Calculated properties

interstitial chlorine just below the silicon-terminated (011) surface of IrSi (lattice parameters ordered b < a < c, 1.3 atoms nm⁻² Cl, minimum-energy site at most 2.15 Å deep) was studied in rev-vdW-DF2 (remark: this method missed its lab check on pure metals; a host atom moved far off its site; metastable, as a structure with a displaced host atom lies over 1 eV lower), where its reaction energy for HCl(g) → Cl(absorbed) + ½ H2(g) (negative if exothermic) equals 4.98 eV and its ΔE vs. Cl(ads) equals 6.35 eV.
Within PBEsol ΔSCF on r2SCAN+rVV10 geometries, a C atom (in C2H5Zn; bonded to 3 H and C) of the adsorbed product of the step ZnEt2 → ZnEt* + Et* on Cu(100) (clean surface) (at a coverage of 0.99/nm²) (remark: its lab check passed, but had no case like this; the product may have lower forms) is found to have a C 1s binding energy (referenced to the Fermi level, calibrated to one measured line) of 284.38 eV.
Within BEEF-vdW + harmonic transition-state theory on rescaled rev-vdW-DF2 geometries and vibrations, B diffusion into the Rh(110) surface (B areal density 1.6 nm⁻², from the energetically preferred site in the top 2.15 Å to that 2.15–4.3 Å below the surface) (remark: not checked against measurements; a host atom moved far off its site) is found to have a rate constant at 200 °C expressed as log₁₀(k/s⁻¹) of -7.9, a rate constant at 300 °C expressed as log₁₀(k/s⁻¹) of -4.3 and a rate constant at 400 °C expressed as log₁₀(k/s⁻¹) of -1.8.
SiH4 coadsorbed with a pre-existing C6H6 adlayer (1.7 per nm²) on Si-terminated C54-TiSi2(111) (surface cell area 1.82 nm²) was studied in RPBE//rev-vdW-DF2 (remark: the same calculation in rev-vdW-DF2 missed its lab check on clean surfaces; a pose with a barely broken bond is lower; an adsorbed state may be short-lived), where its energy of adsorption (negative = exothermic) equals 0.07 eV.